Calculated properties

bare AlN(10-10), C atom (in C6O5W; bonded to O and W; one of 4 alike) of reacted W(CO)6 (split into C6O5W (on Al and N) and O (on Al)), coverage 1.08 per nm²; r²SCAN on r²SCAN+rVV10 geometries (remark: other products may be lower; less sure, as electrons probably drifted into a level that the hole pulls down); Bader charge of C (with the core hole, counting its charge) 0.32 e; adsorbate's gain of Bader electrons with the core hole (which overstates the charge transfer) 0.33
α-cristobalite SiO2(101) with 4.9 single silanols per nm², C atom (in C6H18SbSi2Zn; bonded to 3 H and Si; one of 6 alike) of the adsorbed product of the step O-ZnCl* + Sb(SiMe3)3 → O-Zn(Sb(SiMe3)2)* + SiMe3Cl (earlier: ZnCl2 binds at O-H and loses Cl as HCl), coverage 0.61 per nm²; r²SCAN on r²SCAN+rVV10 geometries (remark: the product may have lower forms); Bader charge of C (ground state) -0.69 e; range of the initial-state C 1s shifts over the like atoms (highest less lowest) 0.31 eV
chlorinated α-Al2O3(0001), with 5.1 terminal Cl and 5.1 bridging OH per nm², C atom (in C4H12NSi; bonded to 2 H, N and C; one of 2 alike) of the adsorbed product of the step O-H* + SiH2(NEt2)2 → O-SiH2(NEt2)* + HNEt2, coverage 0.73 per nm²; r²SCAN on r²SCAN+rVV10 geometries (remark: the product may have lower forms); Bader charge of C (ground state) 0.30 e; Bader charge of C (with the core hole, counting its charge) -0.78 e; adsorbate's gain of Bader electrons with the core hole (which overstates the charge transfer) 0.16; range of the initial-state C 1s shifts over the like atoms (highest less lowest) 0.07 eV
silicon carbide (space group No. 186), 4H polytype; r2SCAN meta-GGA; Bader charge of C (on the site beside 4 Si) -2.77 e
bare (0001) face of beta-Si3N4, C atom (in C11H22HfN3; bonded to H, 2 C and Hf; one of 4 alike) of reacted HfCp(NMe2)3 (split into C11H22HfN3 (on N and Si) and H (on N)), coverage 0.67 per nm²; r²SCAN on r²SCAN+rVV10 geometries (remark: the surface is metastable, as it has a lower form; other products may be lower); Bader charge of C (ground state) -0.24 e; Bader charge of C (with the core hole, counting its charge) -1.31 e; adsorbate's gain of Bader electrons with the core hole (which overstates the charge transfer) 0.19; range of the initial-state C 1s shifts over the like atoms (highest less lowest) 0.41 eV
clean monoclinic HfO2(-111) slab, C atom (bonded to 3 H and N, and to Hf of the surface) of intact adsorbed ZrCp(NMe2)3, coverage 0.76 per nm²; r²SCAN on r²SCAN+rVV10 geometries; Bader charge of C (ground state) 0.29 e; Bader charge of C (with the core hole, counting its charge) -0.79 e; adsorbate's gain of Bader electrons with the core hole (which overstates the charge transfer) 0.16
clean (100) surface of TiN, C atom (bonded to H and 2 C, and to Ti of the surface; one of 2 alike) of intact adsorbed CoCp(CO)2, coverage 0.86 per nm²; r²SCAN on r²SCAN+rVV10 geometries (remark: partly dissociated, with a bond stretched by over 18%); Bader charge of C (ground state) -0.20 e; Bader charge of C (with the core hole, counting its charge) -1.32 e; adsorbate's gain of Bader electrons with the core hole (which overstates the charge transfer) 0.60
Si(100)-(2×1), with one OH and one H on each dimer, and every OH on the same side of the row, C atom (in a molecule with no bond to the surface; bonded to 2 H, N and C; one of 3 alike) of intact adsorbed NEt3, coverage 0.85 per nm²; r²SCAN on r²SCAN+rVV10 geometries (remark: the surface is metastable, as it has a lower form); Bader charge of C (ground state) 0.38 e; Bader charge of C (with the core hole, counting its charge) -0.75 e; adsorbate's gain of Bader electrons with the core hole (which overstates the charge transfer) 0.08; range of the initial-state C 1s shifts over the like atoms (highest less lowest) 0.29 eV
Ru(0001) with 1 ML of H in fcc sites, C atom (in C12H33HfN4, which has no bond to the surface; bonded to 2 H, N and C; C-N 1.50 Å, C-C 1.51 Å; one of 3 alike) of reacted Hf(NEtMe)4 (turned into C12H33HfN4 (with H from the slab, with no bond to the surface)), coverage 0.63 per nm²; r²SCAN on r²SCAN+rVV10 geometries (remark: other products may be lower; the hole is probably overscreened in this small cell); Bader charge of C (with the core hole, counting its charge) -0.78 e; adsorbate's gain of Bader electrons with the core hole (which overstates the charge transfer) 0.30